DFT results

Q: What does r²SCAN give for a Ga dopant on a Sn site (Ga_Sn) in SnCu2 (P4/nmm) (substitution level 1/8)?
A: The substitutional energy is 0.10 eV.

Task: estimate the PBEsol result for Fe2UCSi (Cmcm).
Answer: average volume per atom 12.5 A^3/atom